Computed values

crystal & space group & method & result \\
\hline
Li8N2Te & I41md, No. 109 & r2SCAN & highest longitudinal piezoelectric constant e 0.38 C/m2; maximum longitudinal piezoelectric strain constant 4.8 pC/N; maximum shear piezoelectric coefficient d 11.5 pC/N; magnitude of d_h 1.9 pC/N; highest longitudinal piezoelectric coefficient g 35.0 mV m/N; maximum thickness-mode electromechanical coupling coefficient k_t² 1.1 % \\
Cu2InAlS4 & I-4, No. 82 & r2SCAN & highest longitudinal piezoelectric constant e 0.26 C/m2; maximum longitudinal piezoelectric strain constant 3.0 pC/N; maximum shear piezoelectric coefficient d 6.0 pC/N; magnitude of d_h 0.0 pC/N; highest longitudinal piezoelectric coefficient g 36.2 mV m/N; maximum thickness-mode electromechanical coupling coefficient k_t² 0.6 % \\
Li8GeO6 & P63cm, No. 185 & r2SCAN & highest longitudinal piezoelectric constant e 0.18 C/m2; maximum longitudinal piezoelectric strain constant 1.0 pC/N; maximum shear piezoelectric coefficient d 0.7 pC/N; magnitude of d_h 1.6 pC/N; highest longitudinal piezoelectric coefficient g 16.3 mV m/N; maximum thickness-mode electromechanical coupling coefficient k_t² 0.3 % \\
In2AlSb3 & I-4m2, No. 119 & r2SCAN+rVV10 and r2SCAN & highest longitudinal piezoelectric constant e 0.12 C/m2; maximum longitudinal piezoelectric strain constant 1.8 pC/N; maximum shear piezoelectric coefficient d 3.2 pC/N; magnitude of d_h 0.0 pC/N; highest longitudinal piezoelectric coefficient g 13.6 mV m/N; maximum thickness-mode electromechanical coupling coefficient k_t² 0.1 % \\
Ag2GeO3 & P212121 & r2SCAN & highest longitudinal piezoelectric constant e 0.06 C/m2; maximum longitudinal piezoelectric strain constant 1.1 pC/N; maximum shear piezoelectric coefficient d 10.1 pC/N; magnitude of d_h 0.0 pC/N; highest longitudinal piezoelectric coefficient g 12.8 mV m/N; maximum thickness-mode electromechanical coupling coefficient k_t² 0.0 % \\
AuSiAs & C2, No. 5 & r2SCAN & highest longitudinal piezoelectric constant e 0.40 C/m2; maximum longitudinal piezoelectric strain constant 3.8 pC/N; maximum shear piezoelectric coefficient d 10.9 pC/N; magnitude of d_h 0.0 pC/N; highest longitudinal piezoelectric coefficient g 17.8 mV m/N; maximum thickness-mode electromechanical coupling coefficient k_t² 0.3 % \\
γ-AgI & - & r2SCAN+rVV10 and r2SCAN & highest longitudinal piezoelectric constant e 0.26 C/m2; maximum longitudinal piezoelectric strain constant 20.6 pC/N; maximum shear piezoelectric coefficient d 35.7 pC/N; magnitude of d_h 0.0 pC/N; highest longitudinal piezoelectric coefficient g 320 mV m/N; maximum thickness-mode electromechanical coupling coefficient k_t² 2.9 % \\
β1-K2UF6 & - & r2SCAN+U and HSE06 & highest longitudinal piezoelectric constant e 0.26 C/m2; maximum longitudinal piezoelectric strain constant 6.5 pC/N; maximum shear piezoelectric coefficient d 13.0 pC/N; highest longitudinal piezoelectric coefficient g 120 mV m/N; maximum thickness-mode electromechanical coupling coefficient k_t² 1.7 %; largest squared electromechanical coupling factor for thickness-shear vibration 6.3 % \\
Mg7Mn5O12 & P3m1 & r2SCAN+U and HSE06 & highest longitudinal piezoelectric constant e 0.00 C/m2; maximum longitudinal piezoelectric strain constant 0.0 pC/N; maximum shear piezoelectric coefficient d 0.0 pC/N; magnitude of d_h 0.0 pC/N; highest longitudinal piezoelectric coefficient g 0.0 mV m/N; maximum thickness-mode electromechanical coupling coefficient k_t² 0.0 % \\
AuAsS & Pca21, No. 29 & r2SCAN+rVV10 and r2SCAN & highest longitudinal piezoelectric constant e 0.32 C/m2; maximum longitudinal piezoelectric strain constant 3.5 pC/N; maximum shear piezoelectric coefficient d 8.4 pC/N; magnitude of d_h 2.5 pC/N; highest longitudinal piezoelectric coefficient g 25.5 mV m/N; maximum thickness-mode electromechanical coupling coefficient k_t² 0.4 % \\
ZnGaAlTeSe3 & P1, No. 1 & r2SCAN+rVV10 and r2SCAN & highest longitudinal piezoelectric constant e 0.15 C/m2; maximum longitudinal piezoelectric strain constant 1.9 pC/N; maximum shear piezoelectric coefficient d 2.9 pC/N; magnitude of d_h 0.5 pC/N; highest longitudinal piezoelectric coefficient g 23.2 mV m/N; maximum thickness-mode electromechanical coupling coefficient k_t² 0.3 % \\
AuAl5S8 & F-43m, No. 216 & r2SCAN & highest longitudinal piezoelectric constant e 0.15 C/m2; maximum longitudinal piezoelectric strain constant 1.4 pC/N; maximum shear piezoelectric coefficient d 2.4 pC/N; magnitude of d_h 0.0 pC/N; highest longitudinal piezoelectric coefficient g 13.9 mV m/N; maximum thickness-mode electromechanical coupling coefficient k_t² 0.1 % \\
half-Heusler TiNiSn & F-43m, No. 216 & r2SCAN & highest longitudinal piezoelectric constant e 0.88 C/m2; maximum longitudinal piezoelectric strain constant 6.0 pC/N; maximum shear piezoelectric coefficient d 10.4 pC/N; magnitude of d_h 0.0 pC/N; highest longitudinal piezoelectric coefficient g 23.0 mV m/N; maximum thickness-mode electromechanical coupling coefficient k_t² 1.3 % \\
TaMnIrAl & F-43m, No. 216 & r2SCAN & highest longitudinal piezoelectric constant e 1.36 C/m2; maximum longitudinal piezoelectric strain constant 4.6 pC/N; maximum shear piezoelectric coefficient d 7.9 pC/N; magnitude of d_h 0.0 pC/N; highest longitudinal piezoelectric coefficient g 10.8 mV m/N; maximum thickness-mode electromechanical coupling coefficient k_t² 1.0 % \\
Ga2Se2S & Cc, No. 9 & r2SCAN & highest longitudinal piezoelectric constant e 0.27 C/m2; maximum longitudinal piezoelectric strain constant 4.9 pC/N; maximum shear piezoelectric coefficient d 9.0 pC/N; magnitude of d_h 4.7 pC/N; highest longitudinal piezoelectric coefficient g 46.3 mV m/N; maximum thickness-mode electromechanical coupling coefficient k_t² 0.7 % \\
YScSi2O7 & C2, No. 5 & r2SCAN & highest longitudinal piezoelectric constant e 0.80 C/m2; maximum longitudinal piezoelectric strain constant 6.3 pC/N; maximum shear piezoelectric coefficient d 13.5 pC/N; magnitude of d_h 2.2 pC/N; highest longitudinal piezoelectric coefficient g 69.2 mV m/N; maximum thickness-mode electromechanical coupling coefficient k_t² 3.3 % \\
ZnS & P3m1 & r2SCAN & highest longitudinal piezoelectric constant e 0.16 C/m2; maximum longitudinal piezoelectric strain constant 1.7 pC/N; maximum shear piezoelectric coefficient d 3.0 pC/N; magnitude of d_h 0.2 pC/N; highest longitudinal piezoelectric coefficient g 21.9 mV m/N; maximum thickness-mode electromechanical coupling coefficient k_t² 0.2 % \\
CuBO2 & I-42d, No. 122 & r2SCAN & highest longitudinal piezoelectric constant e 0.28 C/m2; maximum longitudinal piezoelectric strain constant 1.6 pC/N; maximum shear piezoelectric coefficient d 6.6 pC/N; magnitude of d_h 0.0 pC/N; highest longitudinal piezoelectric coefficient g 16.8 mV m/N; maximum thickness-mode electromechanical coupling coefficient k_t² 0.3 % \\
Mg4B6O13 & I-43m & r2SCAN & highest longitudinal piezoelectric constant e 0.14 C/m2; maximum longitudinal piezoelectric strain constant 0.7 pC/N; maximum shear piezoelectric coefficient d 1.3 pC/N; magnitude of d_h 0.0 pC/N; highest longitudinal piezoelectric coefficient g 12.5 mV m/N; maximum thickness-mode electromechanical coupling coefficient k_t² 0.1 % \\
PtP2S6 & C2 & r2SCAN+rVV10 and r2SCAN & highest longitudinal piezoelectric constant e 0.20 C/m2; maximum longitudinal piezoelectric strain constant 2.5 pC/N; maximum shear piezoelectric coefficient d 4.9 pC/N; magnitude of d_h 0.4 pC/N; highest longitudinal piezoelectric coefficient g 25.0 mV m/N; maximum thickness-mode electromechanical coupling coefficient k_t² 0.3 % \\
Cu4SnP10 & R3m & r2SCAN & highest longitudinal piezoelectric constant e 0.28 C/m2; maximum longitudinal piezoelectric strain constant 1.7 pC/N; maximum shear piezoelectric coefficient d 2.1 pC/N; magnitude of d_h 3.9 pC/N; highest longitudinal piezoelectric coefficient g 11.8 mV m/N; maximum thickness-mode electromechanical coupling coefficient k_t² 0.3 % \\
KSr(CO3)F & P-6m2, No. 187 & r2SCAN & highest longitudinal piezoelectric constant e 0.48 C/m2; maximum longitudinal piezoelectric strain constant 9.6 pC/N; maximum shear piezoelectric coefficient d 19.2 pC/N; magnitude of d_h 0.0 pC/N; highest longitudinal piezoelectric coefficient g 75.6 mV m/N; maximum e_31,f 0.69 C/m2 \\
MgCd3O4 & P-43m, No. 215 & r2SCAN & highest longitudinal piezoelectric constant e 1.00 C/m2; maximum longitudinal piezoelectric strain constant 13.3 pC/N; maximum shear piezoelectric coefficient d 23.1 pC/N; magnitude of d_h 0.0 pC/N; highest longitudinal piezoelectric coefficient g 129 mV m/N; maximum thickness-mode electromechanical coupling coefficient k_t² 6.9 % \\
MgIn2Te4 & I-4, No. 82 & r2SCAN+rVV10 and r2SCAN & highest longitudinal piezoelectric constant e 0.17 C/m2; maximum longitudinal piezoelectric strain constant 4.1 pC/N; maximum shear piezoelectric coefficient d 7.9 pC/N; magnitude of d_h 0.0 pC/N; highest longitudinal piezoelectric coefficient g 44.8 mV m/N; maximum thickness-mode electromechanical coupling coefficient k_t² 0.6 % \\